Simulation summary

We ran r²SCAN+rVV10 on CF2 adsorbed on Si(100)-(2×1), with one NH2 and one H on each dimer, and every NH2 on the same side of the row (coverage 0.85 per nm², intact) (remark: at best metastable, as a reacted form is lower in r2SCAN+rVV10) and found that its shift in the local vacuum level above the surface upon adsorption is 0.06 eV.